{"compound": "SmBiTe3", "space_group": "R3m", "system": "(01-18) surface", "method": "r2SCAN+D4", "surface energy [J/m²]": 0.43}
{"compound": "(111) orthorhombic CoAl6 surface", "space_group": "Cmcm, No. 63", "system": "no spin", "method": "DFT (PBEsol)", "surface energy [J/m²]": 1.02}
{"compound": "La2O2(SO4)", "space_group": "C2/c", "system": "(20-1) surface", "method": "r2SCAN+rVV10", "surface energy [J/m²]": 0.85}
{"compound": "(21-30) hexagonal TaAl5 surface", "space_group": "P6_322, No. 182", "method": "r2SCAN+rVV10", "surface energy [J/m²]": 1.64}
{"compound": "NaAg4Ga2", "space_group": "P42/mnm", "system": "(221) surface", "method": "DFT (r2SCAN)", "surface energy [J/m²]": 0.78}
{"compound": "ZrTaSb", "space_group": "Pnma", "system": "(210) surface", "method": "DFT (r2SCAN)", "surface energy [J/m²]": 1.35}
{"compound": "(100) tetragonal Cs4IrO5 surface", "space_group": "I4, No. 79", "method": "DFT (r2SCAN)", "surface energy [J/m²]": 0.33}
{"compound": "(110) K2NiF4-type CaNdAlO4 surface", "space_group": "I4mm, No. 107", "method": "DFT (r2SCAN)", "surface energy [J/m²]": 1.47}
{"compound": "(0001) rhombohedral Sb4Te3 surface", "space_group": "R-3m, No. 166", "method": "r2SCAN+rVV10", "surface energy [J/m²]": 0.21}
{"compound": "(112) scheelite-type BaWO4 surface", "method": "DFT (r2SCAN)", "surface energy [J/m²]": 0.53}
{"compound": "(210) orthorhombic SrZnSb2 surface", "space_group": "Pnma, No. 62", "method": "r2SCAN+rVV10", "surface energy [J/m²]": 0.61}
{"compound": "(10-10) hexagonal YRh6P4 surface", "space_group": "P-6, No. 174", "method": "DFT (r2SCAN)", "surface energy [J/m²]": 1.58}
{"compound": "(11-1) alpha-Ag3VO4 surface", "method": "DFT (r2SCAN)", "surface energy [J/m²]": 0.40}
{"compound": "(110) cubic perovskite SrNbO3 surface", "method": "DFT (r2SCAN)", "surface energy [J/m²]": 1.49}
{"compound": "(31-1) monoclinic Mg2Si2Sb3P surface", "space_group": "C2, No. 5", "method": "DFT (r2SCAN)", "remark": "may be polar", "surface energy [J/m²]": 0.66}
{"compound": "(021) orthorhombic TbDy2Ru surface", "space_group": "Pnma, No. 62", "method": "DFT (r2SCAN)", "remark": "perhaps lowered by a distortion", "surface energy [J/m²]": 1.14}
{"compound": "(331) cubic Sm4RhIn surface", "space_group": "F-43m, No. 216", "method": "DFT (r2SCAN)", "surface energy [J/m²]": 1.10}
{"compound": "(10-10) hexagonal YRu3B2 surface", "space_group": "P6/mmm, No. 191", "method": "DFT (PBEsol)", "surface energy [J/m²]": 2.49}
{"compound": "(1-10) triclinic P4O7S surface", "space_group": "P-1, No. 2", "method": "r2SCAN+rVV10", "surface energy [J/m²]": 0.15}
{"compound": "Mo5SiB2 (T2)", "system": "(213) surface", "method": "DFT (r2SCAN)", "surface energy [J/m²]": 2.84}
{"compound": "(001) triclinic Sr2CaLa2Zr3O12 surface", "space_group": "P1, No. 1", "method": "DFT (r2SCAN)", "surface energy [J/m²]": 1.25}
{"compound": "(113) orthorhombic ScCo2Sn2 surface", "space_group": "Pmmn, No. 59", "method": "DFT (r2SCAN)", "surface energy [J/m²]": 1.26}
{"compound": "(10-12) hexagonal Sr4Zn3Si5 surface", "space_group": "P6_3/mmc, No. 194", "method": "DFT (r2SCAN)", "surface energy [J/m²]": 1.04}
{"compound": "(310) brownmillerite Ca2Al2O5 surface", "method": "DFT (r2SCAN)", "remark": "may be polar", "surface energy [J/m²]": 1.64}
{"compound": "(100) orthorhombic Cu2SiSeS2 surface", "space_group": "Imm2, No. 44", "method": "r2SCAN+rVV10", "surface energy [J/m²]": 0.50}
{"compound": "(110) double perovskite Ba2ScNbO6 surface", "space_group": "Fm-3m, No. 225", "method": "DFT (r2SCAN)", "surface energy [J/m²]": 1.33}
{"compound": "MgZn4O5", "space_group": "Cmc21", "system": "(100) surface", "method": "DFT (r2SCAN)", "surface energy [J/m²]": 1.20}
{"compound": "(0001) rhombohedral Y8C3N surface", "space_group": "R-3m, No. 166", "method": "DFT (r2SCAN)", "surface energy [J/m²]": 0.83}
{"compound": "TmPd2Si", "space_group": "Pnma", "system": "(110) surface", "method": "DFT (r2SCAN)", "surface energy [J/m²]": 1.48}
{"compound": "(110) tetragonal (H3O)2TiF6 surface", "space_group": "P4_12_12, No. 92", "method": "r2SCAN+rVV10", "surface energy [J/m²]": 0.21}
{"compound": "(001) tetragonal VFe4Co surface", "space_group": "P4/mmm, No. 123", "method": "DFT (r2SCAN)", "surface energy [J/m²]": 2.92}
{"compound": "(010) orthorhombic CaB2C6 surface", "space_group": "Fmm2, No. 42", "method": "DFT (r2SCAN)", "remark": "may be polar", "surface energy [J/m²]": 1.09}